InGaZnO4 (amorphous, low density, 4.75 g/cm³), In atom (neighbours O at 2.02, 2.04, 2.10, 2.17 and 2.39 Å; nearest metal Zn at 2.95 Å; 4.6 Å from the defect) at interstitial H (charge 0; as H on metal; nearest metals In at 1.8 Å, Ga at 3.0 Å, Ga at 3.6 Å, Zn at 3.6 Å and Zn at 4.3 Å) / HSE06 on r2SCAN geometries (remark: a learned potential made the glass; the structure isn't a minimum in HSE06; this form is never the stable one in HSE06) / integrated s spin density within the atom's PAW sphere: -0.003 electrons / p-electron spin moment of the atom within its PAW sphere: 0.002 electrons / atomic d spin population ρ_d within the PAW radius: 0.003 electrons